Computed values

Compound & System & Functional & Remark & ΔG° at 25 °C [kJ/mol] \\
\hline
aqueous conversion of [Mn(CH2N5)(H2O)5]⁺ (octahedral, sextet, ligand bound by 1 ring N) to [Mn(CH2N5)(H2O)4]⁺ (trigonal bipyramidal, sextet, ligand bound by 1 ring N) & balanced by liquid water; ligand, in any protonation state: 5-aminotetrazolate & r2SCAN-D4/SMD//B3LYP-D4 with no outer waters & not checked against measurements & 19.2 \\
aqueous conversion of [Al(HP2O7)(OH)(H2O)3]⁻ (octahedral, singlet, ligand bound by 2 phosphoryl O, protonated at phosphoryl O) to [Al(H2P2O7)(OH)2(H2O)2]⁻ (octahedral, singlet, ligand bound by 2 phosphoryl O, protonated at phosphoryl O ×2) & balanced by liquid water; ligand, in any protonation state: pyrophosphate & PBE0-D3(BJ)/SMD//B3LYP-D4 with no outer waters & not checked against measurements & 5.3 \\